We ran optB88-vdW//rev-vdW-DF2 on BCl3* → BCl2* + Cl* on Ru(0001) (remark: the same calculation in rev-vdW-DF2 missed its lab check) and found that its E_TS − E_IS, with the adsorbed reactant as initial state is 0.03 eV and its transition-state energy referenced to the vapour-phase reactant is -1.52 eV. We ran RPBE//rev-vdW-DF2 on SiH3F* → SiH2F* + H* on Mo(110) (remark: it probably has a faster way to split) and found that its E_TS − E_IS, with the adsorbed reactant as initial state is 0.02 eV and its transition-state energy referenced to the vapour-phase reactant is -1.85 eV. We ran r²SCAN+rVV10//rev-vdW-DF2 on Cl elimination from cyclo[C(CH3)(SiCl2)CHCHCHCH]* to give cyclo[C(CH3)(SiCl)CHCHCHCH]* + Cl* on the Si-terminated (011) face of PtSi (b < a < c) (remark: the same calculation in rev-vdW-DF2 missed its lab check) and found that its E_TS − E_IS, with the adsorbed reactant as initial state is 0.52 eV. When the dissociation of adsorbed CH3CH2CH2C into adsorbed CH3CH2CHC and H on the Al/Ni-terminated NiAl(110) surface is calculated with r²SCAN+rVV10//rev-vdW-DF2 (remark: the same calculation in rev-vdW-DF2 missed its lab check), the E_TS − E_IS, with the adsorbed reactant as initial state is 0.66 eV.